Q: What does DFT (r2SCAN) give for a (10-10)-oriented surface of GaPd3Li4 [R-3m]?
A: The surface formation energy is 1.08 J/m².

Task: estimate the DFT (r2SCAN) result for a (101)-oriented surface of Ga7Ag16SbB8S32 [I-4].
Answer: surface formation energy 0.38 J/m²

Q: What does DFT (r2SCAN) give for a (20-23)-oriented surface of Cr3Ta2Si [P63/mmc] (without spin polarization)?
A: The surface formation energy is 3.52 J/m².

Task: estimate the DFT (r2SCAN) result for a (001)-oriented surface of Y5Si2B8 [P4/mbm].
Answer: surface formation energy 1.38 J/m²

Task: estimate the DFT (r2SCAN) result for a (101)-oriented surface of Hf6CN2 [P-31m].
Answer: surface formation energy 2.10 J/m²

Task: estimate the r²SCAN+rVV10 result for a (210)-oriented surface of AlIn3As4 [P-43m].
Answer: surface formation energy 0.90 J/m²

Q: What does DFT (r2SCAN) give for a (10-11)-oriented surface of Al4MgLa [P6/mmm]?
A: The surface formation energy is 1.11 J/m².

Task: estimate the r²SCAN+rVV10 result for the (11-26) surface of LiSnBr3 [R3c].
Answer: surface formation energy 0.22 J/m²

Task: estimate the DFT (r2SCAN) result for a (0001)-oriented surface of PtScP [P-6m2].
Answer: surface formation energy 1.46 J/m²

Q: What does DFT (r2SCAN) give for a (221)-oriented surface of AlTa3 [Pm-3n]?
A: The surface formation energy is 2.36 J/m².

Task: estimate the r²SCAN+rVV10 result for a (40-1)-oriented surface of Sb3Te2S2 [C2/m].
Answer: surface formation energy 0.24 J/m²

Task: estimate the r²SCAN+rVV10 result for the (100) surface of AgCdAlTe3 [Cm] (remark: may be polar).
Answer: surface formation energy 0.44 J/m²

Q: What does DFT (r2SCAN) give for a (010)-oriented surface of NiCuSe2 [P-1]?
A: The surface formation energy is 0.38 J/m².

Task: estimate the DFT (r2SCAN) result for a (210)-oriented surface of Al3Zn [Pm-3m].
Answer: surface formation energy 1.01 J/m²

Task: estimate the r²SCAN+rVV10 result for a (301)-oriented surface of Ag8Se [I4/mmm].
Answer: surface formation energy 0.99 J/m²

Task: estimate the DFT (r2SCAN) result for a (21-30)-oriented surface of Al3PdHf2 [P63/mmc].
Answer: surface formation energy 1.96 J/m²

Q: What does r²SCAN+rVV10 give for a (10-10)-oriented surface of Al3Pt2 [P-3m1]?
A: The surface formation energy is 1.85 J/m².

Q: What does DFT (r2SCAN) give for a (11-1)-oriented surface of ScNaSi2O6 [C2/c]?
A: The surface formation energy is 1.01 J/m².

Task: estimate the DFT (r2SCAN) result for a (010)-oriented surface of Al7MnCu8O16 [C2/m].
Answer: surface formation energy 1.26 J/m²

Q: What does r²SCAN+rVV10 give for a (310)-oriented surface of Zr3Ge2 [P4/mbm]?
A: The surface formation energy is 2.17 J/m².

Q: What does DFT (r2SCAN) give for a (0001)-oriented surface of Cu15Te8 [P3m1]?
A: The surface formation energy is 0.08 J/m².

Q: What does RPBE give for a (103)-oriented surface of Al3Co4Fe [P4/mmm]?
A: The surface formation energy is 2.11 J/m².

Q: What does DFT (r2SCAN) give for a (010)-oriented surface of Ca2GeS4 [Pnma]?
A: The surface formation energy is 0.65 J/m².

Task: estimate the DFT (r2SCAN) result for a (111)-oriented surface of Ir3Co [I4/mmm].
Answer: surface formation energy 2.71 J/m²